[r²SCAN] Hf3InN [Cmcm]: rigidity modulus = 85 GPa, Young's modulus = 213 GPa
[r2SCAN+U] Sr16CdCo7Te8O48 [P-1]: rigidity modulus = 59 GPa, Young's modulus = 154 GPa
[r²SCAN] HgWO4 [C2/c]: rigidity modulus = 36 GPa, Young's modulus = 94 GPa
[r2SCAN+U] alpha-Sr2VO4 [I4/mmm]: rigidity modulus = 74 GPa, Young's modulus = 186 GPa
[r²SCAN] cubic Nb3HfC4 [Pm-3m, #221]: rigidity modulus = 213 GPa, Young's modulus = 514 GPa
[r²SCAN] La2CuAl7 [P4mm]: rigidity modulus = 51 GPa, Young's modulus = 127 GPa
[r2SCAN+rVV10] TiTa6Re5 [Cmmm]: rigidity modulus = 134 GPa, Young's modulus = 345 GPa
[r²SCAN] Mn13Fe2 [P-1]: rigidity modulus = 60 GPa, Young's modulus = 146 GPa